formula & system & theory & remark & result \\
\hline
antipolar Pbca phase of Hf0.5Zr0.5O2 with Y and Ta substituted on 6.25% and 6.25% of the cation sites, respectively & σ = 0, single SQS configuration, Hf14Zr14Y2Ta2O64 & r²SCAN+rVV10 & - & effective coordination number around Y 6.8; mean bond length around Y 2.262 Å; effective coordination number around Hf 6.8; mean bond length around Hf 2.136 Å; effective coordination number around Zr 6.8; mean bond length around Zr 2.148 Å \\
rutile TiO2 with 2 Y for Ti and 1 O vacancy in 8 formula units & lowest arrangement found, (110) film at 0% biaxial strain, space group Imm2 & r²SCAN+rVV10 & not checked against measurements; for one orientation of the dopants & effective number of nearest neighbors around Y 5.9; maximum Y displacement from the ideal position 0.16 Å; maximum O displacement from the ideal position 0.26 Å \\
monoclinic ZrO2, space group P21/c, doped with yttrium (18.8% of cation sites) and containing 4.69% compensating oxygen vacancies & σ = 0, single SQS configuration, Zr26Y6O61 & r²SCAN+rVV10 & - & effective coordination number around Y 6.6; mean bond length around Y 2.278 Å; effective coordination number around Zr 6.4; mean bond length around Zr 2.131 Å; effective coordination number around O 3.3; mean bond length around O 2.151 Å \\
ZrO2 (polar orthorhombic Pca2₁) doped with Y on 6.25% of the cation sublattice and charge-balanced by vacancies on 1.56% of O sites & (111) growth plane, 0% biaxial strain, disorder represented by a single quasi-random Zr30Y2O63 supercell & r²SCAN+rVV10 & - & effective coordination number around Y 6.4; mean bond length around Y 2.261 Å; effective coordination number around Zr 6.6; mean bond length around Zr 2.144 Å; effective coordination number around O 3.4; mean bond length around O 2.148 Å \\
orthorhombic Pbca (antipolar) ZrO2 doped with Y at a 6.25% cation-site fraction and O-deficient through 1.56% compensating and 3.12% uncompensated O-site vacancies & σ = 0, single SQS configuration, Zr30Y2O61 & r²SCAN+rVV10 & - & effective coordination number around Y 6.1; mean bond length around Y 2.267 Å; effective coordination number around Zr 6.5; mean bond length around Zr 2.145 Å; effective coordination number around O 3.4; mean bond length around O 2.149 Å \\
polar orthorhombic (space group No. 29) ZrO2 co-substituted with Y (12.5% of cation sites) and Si (6.25% of cation sites) plus compensating O-site vacancies (3.12% of O sites) & σ = 0, single SQS configuration, Zr26Y4Si2O62 & r²SCAN+rVV10 & - & effective coordination number around Y 6.8; mean bond length around Y 2.287 Å; effective coordination number around Zr 6.3; mean bond length around Zr 2.132 Å; effective coordination number around Si 4.3; mean bond length around Si 1.708 Å \\
Y/Ta co-doped orthorhombic Pbcn HfO2 with 6.25% Y and 6.25% Ta on the cation sites & σ = 0, single SQS configuration, Hf28Y2Ta2O64 & r²SCAN+rVV10 & - & effective coordination number around Y 5.8; mean bond length around Y 2.221 Å; effective coordination number around Hf 5.8; mean bond length around Hf 2.080 Å; effective coordination number around Ta 5.7; mean bond length around Ta 1.987 Å \\
non-polar orthorhombic (Pbcn) HfO2 with Y on 6.25% of the cation sites, compensating vacancies on 1.56% of the O sites and uncompensated vacancies on 1.56% of the O sites & stress-free, one quasi-random Hf30Y2O62 cell & r²SCAN+rVV10 & an electronic state is unsure & effective coordination number around Y 5.4; mean bond length around Y 2.232 Å; effective coordination number around Hf 5.7; mean bond length around Hf 2.076 Å; effective coordination number around O 2.9; mean bond length around O 2.082 Å \\